DFT results

We ran detailed balance with unit sticking on optB88-vdW//rev-vdW-DF2 on NH3* on the Si-terminated hexagonal MoSi2(10-11) surface (remark: the same calculation in rev-vdW-DF2 missed its lab check on binding energies) and found that its log10(k_des/s⁻¹) at 200 °C is 7.3, its log10(k_des/s⁻¹) at 300 °C is 8.8 and its log10(k_des/s⁻¹) at 400 °C is 9.8. When CO adsorbed on CoSi(100) exposing both Co and Si atoms is calculated with detailed balance with unit sticking on r2SCAN+rVV10//rev-vdW-DF2 (remark: the same calculation in rev-vdW-DF2 missed its lab check on binding energies; the slab's lower magnetic state isn't used), the log10(k_des/s⁻¹) at 200 °C is -7.5, the log10(k_des/s⁻¹) at 300 °C is -3.5 and the log10(k_des/s⁻¹) at 400 °C is -0.7. We ran detailed balance with unit sticking on rev-vdW-DF2 on AlF adsorbed on Ru(0001) (remark: this method missed its lab check on binding energies) and found that its log10(k_des/s⁻¹) at 200 °C is -14.6, its log10(k_des/s⁻¹) at 300 °C is -9.4 and its log10(k_des/s⁻¹) at 400 °C is -5.8. When tmeda adsorbed on Al/Ni-terminated NiAl(110) (tmeda: tetramethylethylenediamine) is calculated with detailed balance with unit sticking on optB88-vdW//rev-vdW-DF2 (remark: the same calculation in rev-vdW-DF2 missed its lab check on binding energies), the log10(k_des/s⁻¹) at 200 °C is 3.2, the log10(k_des/s⁻¹) at 300 °C is 5.9 and the log10(k_des/s⁻¹) at 400 °C is 7.7.